Compound  Symmetry  Functional  Result
AgCdInSe₃  Cm  r2SCAN+rVV10  average on-site IFC (Ag) 51 N/m; average on-site IFC (Cd) 88 N/m; average on-site IFC (In) 135 N/m; average on-site IFC (Se) 118 N/m
O₃Sr₂Zn  C2/c  r²SCAN  r.m.s. amplitude of vibration of strontium parallel to the a axis at 298 K 0.102 Å; √⟨u_b²⟩ of Sr at 298 K 0.076 Å; rms vibrational amplitude of strontium in the c direction at 298 K 0.080 Å; r.m.s. amplitude of vibration of zinc parallel to the a axis at 298 K 0.085 Å; √⟨u_b²⟩ of Zn at 298 K 0.073 Å; rms vibrational amplitude of zinc in the c direction at 298 K 0.076 Å